Task: estimate the PBEsol result for a (100)-oriented surface of TmMn2Ge2 [I4/mmm] (film thickness 3.9 Å).
Answer: spin polarization near the Fermi level -75.38 % and largest local spin magnetic moment μ_spin 2.825 Bohr magnetons

Task: estimate the HSE06 result for a (001)-oriented surface of Ba2Mg2ScBi4 [C2/m] (film thickness 21.6 Å).
Answer: electron work function 2.73 eV

Q: What does SCAN+rVV10 give for the Sn_Fe defect in iron(III) arsenate [C2] (site fraction 1/4) (remark: doubtful: it includes the strain energy of another functional's geometry)?
A: The substitutional energy is 1.12 eV.

Q: What does r2SCAN+rVV10 give for Fe2Pd2Ni5 [C2/m]?
A: The atomic volume is 11.8 Å³/atom.

Q: What does r2SCAN+D3(BJ) give for a neutral La vacancy (next to 3 Bi and 3 Te) in La8Bi3Te4Se [R-3m] (32-atom cell)?
A: The D(E) averaged from about 0.4 eV below to about 0.4 eV above EF is 0.467 states/eV per atom.

Task: estimate the HSE06 result for the Si_As defect in Y4AsSb3 [Cmmm] (site fraction 1/4) (remark: doubtful: it includes the strain energy of another functional's geometry).
Answer: substitutional energy 2.44 eV

Task: estimate the r2SCAN+D3(BJ) result for a 2D form of TaFeTe2 [P3m1] (1 ML).
Answer: ⟨dNN⟩ 2.546 angstrom, separation of the outermost nuclei along the surface normal 3.567 angstrom and a 4.058 angstrom

Task: estimate the TM result for Cu2GeSeS2 [Cc] (remark: doubtful: it includes the strain energy of another functional's geometry).
Answer: Cu2GeSe3–Cu2GeS3 mixing energy (Cc endmembers as reference) 8.870 meV/atom